{"compound": "adsorbed Hf(NH2) on Hf/N-terminated HfN(100)", "method": "rev-vdW-DF2", "shortest interfacial Hf–N bond, adsorbate Hf to surface N [Å]": 2.08, "nearest-neighbor distance from adsorbate Hf to surface Hf [Å]": 3.10, "shortest interfacial N–Hf bond, adsorbate N to surface Hf [Å]": 2.31, "Hf–N bond length in the adsorbate [Å]": 2.15, "N–H bond length in the adsorbate [Å]": 1.03}